Computed values

pristine tungsten (110) substrate, surface W atom (bonded to 10 W, and to 2 C of the adsorbate; 0.1 Å above the adsorbate-free surface's top heavy atom; one of 2 alike) beside the adsorbed product of the step CoCp2 → Co(C5H5)* + C5H5*, coverage = 0.88/nm2 | r2SCAN ΔSCF on r2SCAN+rVV10 geometries (remark: its lab check passed, but had no case like this; the product may have lower forms) | BE(W 4f7/2) relative to the Fermi edge with single-line experimental calibration: 31.24 eV | W 4f7/2 chemical shift referenced to the substrate's own W 4f7/2 line: -0.15 eV | W 4f7/2 XPS shift due to initial-state effects, measured from the substrate's own peak: 0.00 eV | final-state component of the W 4f7/2 CLS (referenced to the substrate line): -0.15 eV